According to r2SCAN+rVV10, Ge2Br3F [C2/m] has a number of 2p electrons per fluorine atom in filled states of 5.6 and an occupied F 2p band centre relative to the VBM of -4.80 eV.